Computed values

With HSE06 on r2SCAN geometries, we obtain for an In atom (bonded to 6 O; 3.61 Å from the defect) at interstitial H (charge -1; as H on metal; nearest metals In at 1.8 Å, In at 1.9 Å, In at 2.6 Å, Zn at 3.2 Å and In at 3.6 Å) in amorphous InGaZnO4 (cooled at 270 K/ps) (remark: such values missed their lab check, which had only other elements; a learned potential made the glass; usually not the lowest form at this charge) an indium-115 quadrupolar coupling C_Q of -99 MHz.